Simulation summary

Li diffusion in the Rh bulk by RPBE (remark: the same calculation in r2SCAN missed its lab check) -> Arrhenius activation energy for diffusion, including any point-defect formation term 3.23 eV
Mn diffusion along the (10-11)[1-210] symmetric tilt grain boundary in hcp Ru by r2SCAN meta-GGA (remark: this method missed its lab check) -> diffusion activation energy along [1-210], including any defect formation 3.87 eV, diffusion activation energy along [10-1-2], including any defect formation 4.38 eV, activation energy difference relative to bulk diffusion, along the easiest direction -1.11 eV, Q_gb − Q_v + E_seg (minimum over directions, E_seg < 0 for segregation) -1.35 eV
O diffusion along the Σ9 (111)/(-1-15)[1-10] asymmetric tilt grain boundary in fcc Cu by RPBE (remark: the same calculation in r2SCAN missed its lab check) -> diffusion activation energy along [1-10], including any defect formation 0.20 eV, diffusion activation energy along [11-2], including any defect formation 1.28 eV, activation energy difference relative to bulk diffusion, along the easiest direction -0.27 eV, Q_gb − Q_v + E_seg (minimum over directions, E_seg < 0 for segregation) -0.99 eV